DFT results

HSE06 on r²SCAN geometries predicts that an O atom (bonded to 1 Ga and 3 Zn; 3.98 Å from the defect) at interstitial H (charge -1; as H on metal; nearest metals Zn at 1.7 Å, In at 1.9 Å, Ga at 2.9 Å, In at 3.1 Å and Ga at 3.5 Å) in amorphous InGaZnO4 generated with a cooling rate of 270 K/ps (remark: such values missed their lab check; a learned potential made the glass; usually not the lowest form at this charge; includes a lasting rearrangement of the glass) has a ¹⁷O quadrupolar coupling constant C_Q of -3.31 MHz.